Calculated properties

hydrogen-terminated Si(001)-2×1 surface, in-plane strain +1.5% (positive = tensile), reaction SiH2(g) + H* → SiH3* (insertion in a surface bond) at a surface Si atom, 2.44 nm² surface cell
functional: rev-vdW-DF2//r2SCAN+rVV10
remark: not checked against measurements; a structure isn't fully relaxed
reaction energy from separated reactants to product: -2.75 eV

dissociation step H2(a) → 2 H(a) over Mo(110) with an adlayer of 2.9 (CH3)3CN per nm², surface cell area 1.75 nm²
functional: RPBE//rev-vdW-DF2
remark: not checked against measurements; an adsorbed state may be short-lived; it may split as it lands
reaction energy relative to isolated adsorbed species, without coadsorbate interactions: -1.14 eV

adsorbed acetylacetonate decomposing to CH3C(O)CHC(CH2)O* + H* on an Al/Ir-terminated IrAl(110) slab, acac: acetylacetonate
functional: r2SCAN+rVV10//rev-vdW-DF2
remark: not checked against measurements
reaction energy relative to isolated adsorbed species, without coadsorbate interactions: -0.47 eV

dissociation of adsorbed SiHCH3 into SiCH3* and H* on Si-terminated t-MoSi2(112) (tetragonal)
functional: rev-vdW-DF2
remark: not checked against measurements; the surface itself rearranges
reaction energy relative to isolated adsorbed species, without coadsorbate interactions: -0.26 eV

dissociation of adsorbed Al(CH3)2Cl2 into Al(CH3)2Cl* and Cl* on Al-terminated RuAl(100)
functional: r2SCAN+rVV10//rev-vdW-DF2
remark: this method puts whole depositions too far uphill
reaction energy relative to isolated adsorbed species, without coadsorbate interactions: -0.02 eV

a-SiO2 with 4.1 OH/nm², reaction O-H* + O-ZrCl3* → (O)2ZrCl2* + HCl (later ligand exchange; following O-H* + ZrCl4 → O-ZrCl3* + HCl; the grafted Zr is bonded to one O and one OH of the surface), 1.45 nm² surface cell
functional: HSE06-D3(BJ)//r2SCAN+rVV10
remark: not checked against measurements; one patch of a glass that a learned potential made
ΔE_rxn (separated products): 0.80 eV
ΔE_rxn (adsorbed products, before desorption): 0.51 eV
E_des of the gaseous product: 0.29 eV

MoO(OH)* + H* → MoO* + H2O* on the Mo/N-terminated β-Mo2N(001) surface
functional: rev-vdW-DF2
remark: this method puts whole depositions too far uphill
reaction energy relative to isolated adsorbed species, without coadsorbate interactions: 2.01 eV

CH3N* → CH3* + N* on Al/Ni-terminated NiAl(110)
functional: optB88-vdW//rev-vdW-DF2
remark: not checked against measurements
reaction energy relative to isolated adsorbed species, without coadsorbate interactions: 0.73 eV

reaction Co(tmeda)Cl* + Al(CH3)3Cl* → Co(tmeda)(CH3)Cl* + Al(CH3)2Cl* on Al/Co-terminated CoAl(110), tmeda: tetramethylethylenediamine
functional: r2SCAN+rVV10//rev-vdW-DF2
remark: this method puts whole depositions too far uphill; the energy of spin polarization is rev-vdW-DF2's; the slab's lower magnetic state isn't used
reaction energy relative to isolated adsorbed species, without coadsorbate interactions: -0.41 eV

a-Si:H with C_H = 10 at.% (simulation cell: H12Si108), reaction Si-H + H2O → Si-OH + H2 of one molecule with one Si-H bond, min. found across such bonds
functional: PBE0-D3(BJ) on r2SCAN+rVV10 geometries
remark: the same calculation in r2SCAN+rVV10 missed its lab check on reaction energies; a learned potential made the glass; some cells of the glass have a lower form
reaction energy E_rxn (w.r.t. the isolated molecule and bare glass, by-product outgassed, negative if downhill): -0.62 eV

C–H bond cleavage of C5H6* to C5H5* and H* over Al-terminated Al3Ti(110)
functional: rev-vdW-DF2
remark: not checked against measurements
reaction energy relative to isolated adsorbed species, without coadsorbate interactions: -0.14 eV

SiH3F* → SiH2F* + H* on Co/Si-terminated CoSi(100)
functional: optB88-vdW//rev-vdW-DF2
remark: not checked against measurements
reaction energy relative to isolated adsorbed species, without coadsorbate interactions: -0.24 eV

the reaction BHOC(CH3)(CHC(CH3)(O))* → acac* + BH* on Ru(10-11), acac: acetylacetonate
functional: optB88-vdW//rev-vdW-DF2
remark: not checked against measurements
reaction energy relative to isolated adsorbed species, without coadsorbate interactions: -0.38 eV

formation of dmap* and SiI3* from SiI3OCH(CH2N(CH3)2)(CH3)* on the NiSi(111) surface terminated by Ni and Si, dmap: 1-dimethylamino-2-propoxide
functional: RPBE//rev-vdW-DF2
remark: not checked against measurements
reaction energy relative to isolated adsorbed species, without coadsorbate interactions: -0.90 eV

CH3Cl* → CH3* + Cl* on Co(0001)
functional: RPBE//rev-vdW-DF2
remark: not checked against measurements
reaction energy relative to isolated adsorbed species, without coadsorbate interactions: -1.27 eV

2×1-reconstructed Ge(001), otherwise H-terminated, reaction SiH2Cl* + H* → SiH2* + HCl(g) (elimination from an adsorbed fragment; the group's Cl leaves with the other site's H) at neighbouring atoms of two dimers in one row (Ge-SiH2Cl and Ge-H), 2.56 nm² surface cell
functional: HSE06-D3(BJ)//r2SCAN+rVV10
remark: not checked against measurements; the path's product lies well above the lowest
ΔE_rxn (separated products): 2.91 eV
ΔE_rxn (adsorbed products, before desorption): 2.49 eV
E_des of the gaseous product: 0.43 eV

wurtzite CoO(0001) with 5.7 bridging OH per nm² (a model of cobalt's native oxide), reaction Ru(EtCp)2 → C14H17Ru* + H* (by C-H scission, and then H2O leaves to the gas; Ru(EtCp)2 = bis(ethylcyclopentadienyl)ruthenium) at a full inhibitor layer of aniline (bound by aniline + OH* → C6H6N* + H2O; 3.6 per nm²), less one molecule per cell,, 1.40 nm² cell
functional: HSE06-D3(BJ)//r2SCAN+rVV10
remark: not checked against measurements; other bonds change too; the reference layer relaxed to a lower form
reaction energy from the separated reactants to the adsorbed products: 0.48 eV
reaction energy to the fully separated products, referenced to the separated reactants: 1.80 eV

amorphous Al2O3 with 7.2 OH per nm², reaction nPrCOOH → C4H7O2* + H* (by O-H scission; nPrCOOH = butanoic acid), 1.11 nm² cell
functional: rev-vdW-DF2//r2SCAN+rVV10
remark: not checked against measurements; one patch of a glass that a learned potential made; the slab has a lower form
adsorbed-product state energy with respect to the isolated reactants (with annealing of the surface): -1.35 eV

CH3NHCH2* → CH3NHCH* + H* on Cu(111)
functional: rev-vdW-DF2
remark: not checked against measurements
reaction energy relative to isolated adsorbed species, without coadsorbate interactions: 0.45 eV

Al(C2H5)3Cl + TaCl4 → Al(C2H5)2Cl + Ta(C2H5)Cl4 reaction with all species adsorbed on Al-terminated Al3Ta(110)
functional: rev-vdW-DF2
remark: this method puts whole depositions too far uphill; the program warned about an electronic state
reaction energy relative to isolated adsorbed species, without coadsorbate interactions: 0.25 eV

β-Si3N4(0001) with 6.0 OH and 6.0 NH per nm², carrying the product of O-H* + Ru(EtCp)2 → O-Ru(EtCp)* + EtCpH, reaction Ru(EtCp)* + H2 → RuH* + EtCpH, 1.50 nm² cell
functional: r2SCAN+rVV10
remark: not checked against measurements; a structure isn't fully relaxed; the slab has a lower form
reaction energy to the fully separated products, referenced to the separated reactants: 3.61 eV
product desorption energy: 3.52 eV

clean TiN(100), reaction [C4H9O3P]H* + MoF6 → [C4H9O3P]MoF5* + HF at a full inhibitor layer of butylphosphonic acid (bound by BuPO3H2 → PC4H10O3* + ½ H2; 5.6 per nm²), less one molecule per cell,, 1.78 nm² supercell
functional: rev-vdW-DF2//r2SCAN+rVV10
remark: not checked against measurements; other bonds change too
reaction energy to the fully separated products, referenced to the separated reactants: -1.25 eV

CH3CH* → CH3C* + H* on W(110)
functional: optB88-vdW//rev-vdW-DF2
remark: not checked against measurements
reaction energy relative to isolated adsorbed species, without coadsorbate interactions: -0.95 eV

C2H6* dissociation to C2H5* + H* over ε-TaN(10-11) with N termination
functional: r2SCAN+rVV10//rev-vdW-DF2
remark: not checked against measurements
reaction energy relative to isolated adsorbed species, without coadsorbate interactions: -1.09 eV

amorphous CaMgSi2O6, reaction Si-O + H2O → Si-OH + H-O of one molecule with one Si-O bond, at one 1.61 Å bond picked for a low transition state, with the attacked Si bonded to 4 O, and the leaving O to 1 Si and 3 Ca at angles of 94°, 105° and 136° to the bond
functional: rev-vdW-DF2 on r2SCAN+rVV10 geometries
remark: the same calculation in r2SCAN+rVV10 missed its lab check on reaction energies; a learned potential made the glass; other bonds change too; the search is unsure in glasses with a metal; the attacked bond doesn't fully break
reaction energy ΔE referenced to the isolated molecule and the bare glass, negative if favorable: 0.03 eV

a-HfO2 (6.7 OH/nm²), reaction O-H* + Hf(MeCp)2Me(OMe) → O-Hf(MeCp)2(OMe)* + CH4 (Hf(MeCp)2Me(OMe) = methoxo(methyl)bis(methylcyclopentadienyl)hafnium) at a full inhibitor layer of bis(dimethylamino)dimethylsilane (bound by SiMe2(NMe2)2 + H* → SiC4H12N* + C2H7N; 1.7 per nm²), 1.19 nm² supercell
functional: rev-vdW-DF2//r2SCAN+rVV10
remark: not checked against measurements; a surface atom is drawn up, over an unknown barrier; one patch of a glass that a learned potential made; the separated products may be too high
reaction energy to the fully separated products, referenced to the separated reactants: -0.60 eV

step from cyclo[C(CHC)CCHCHCH]* and O* (initial state) to cyclo[C(CHC)CCCHCH]* and OH* (final state) on the Rh(211) facet
functional: r2SCAN+rVV10//rev-vdW-DF2
remark: not checked against measurements; the slab's lower magnetic state isn't used
reaction energy relative to isolated adsorbed species, without coadsorbate interactions: -0.02 eV

amorphous Si2N2O with 1.7 NH2, 3.4 OH and 3.4 NH per nm², reaction N-H* + AsH3 → N-AsH2* + H2, 1.18 nm² cell
functional: ωB97M-V//r2SCAN+rVV10
remark: not checked against measurements; its edge-sharing tetrahedra may be unusually reactive; one patch of a glass that a learned potential made; the slab has a lower form
reaction energy from the separated reactants to the adsorbed products: 0.39 eV
reaction energy to the fully separated products, referenced to the separated reactants: 0.43 eV
product desorption energy: 0.04 eV

hydroxylated (110) face of rutile SnO2 with 4.7 terminal OH and 4.7 bridging OH per nm², reaction O-H* + (O)2Sn(NMe2)2* → (O)3Sn(NMe2)* + HNMe2 (later ligand exchange; following O-H* + Sn(NMe2)4 → O-Sn(NMe2)3* + HNMe2 and then O-H* + O-Sn(NMe2)3* → (O)2Sn(NMe2)2* + HNMe2; the grafted Sn is bonded to two O of the surface), 1.29 nm² surface cell
functional: RPBE//r2SCAN+rVV10
remark: not checked against measurements; charge probably enters the slab's conduction band, so it's sensitive to the k-mesh and method; sensitive to the slab's thickness; the proton has already passed before the step; the starting fragment isn't quite the equation's
ΔE_rxn (adsorbed products, before desorption): 1.01 eV
E_des of the gaseous product: 0.03 eV

reaction AlH(N(CH3)3)* → Al(N(CH3)3)* + H* on Al-terminated γ-TiAl(110)
functional: rev-vdW-DF2
remark: this method puts whole depositions too far uphill
reaction energy relative to isolated adsorbed species, without coadsorbate interactions: -0.35 eV

surface reaction Al(N(CH3)2)2Cl(ads) → Al(N(CH3)2)2(ads) + Cl(ads) on Al3Sc(111) with mixed Al/Sc termination
functional: RPBE//rev-vdW-DF2
remark: this method puts whole depositions too far uphill
reaction energy relative to isolated adsorbed species, without coadsorbate interactions: -0.18 eV

the reaction SiH2Cl* → SiHCl* + H* on Si-terminated PtSi(011) (axes b < a < c)
functional: optB88-vdW//rev-vdW-DF2
remark: not checked against measurements
reaction energy relative to isolated adsorbed species, without coadsorbate interactions: -0.27 eV